At the HSE06 hybrid DFT level, S(O)–Si(Hf) in m-HfO2 (charge +1, spin 1/2, on the O site with 4 Hf at a mean 2.20 Å, about C1 symmetry, nucleus: O with 3 Hf at 2.04 to 2.18 Å, 2.74 Å from the atom with the most spin) (remark: this charge is never the stable one) shows an a_iso(¹⁷O) of -5.03 MHz, an A_dip(¹⁷O) (A∥ = A_iso + 2A_dip) of -1.83 MHz, a quadrupolar coupling constant χ of oxygen-17 of 1.03 MHz, an EFG asymmetry (Vxx − Vyy)/Vzz of 0.84, a spin density integrated over the atom's Voronoi cell of 0.011 electrons and a site-projected net spin of s character (PAW sphere) of 0.001 electrons.
At the DD-PBE0 on HSE06 geometries level, Si on Al's site next to Zn on Al's site in alpha-Al2O3 (R-3c) (charge -1, spin 1/2, about C1 symmetry, nucleus: O with 3 Al at 1.80 to 1.91 Å, 2.3 Å from the atom with the most spin) (remark: this charge is never the stable one) shows an a_iso(¹⁷O) of -98.4 MHz, an A_dip(¹⁷O) (A∥ = A_iso + 2A_dip) of -12.1 MHz, a quadrupolar coupling constant χ of oxygen-17 of 2.47 MHz and a spin density integrated over the atom's Voronoi cell of 0.086 electrons.